First-principles data

Q: What does PBE give for IrSeTe (Pmn21)?
A: The calculated bandgap is 0.00 eV.

Task: estimate the RPBE result for CuIn4 (C2/m) (at 6 gigapascals).
Answer: calculated bandgap 0.00 eV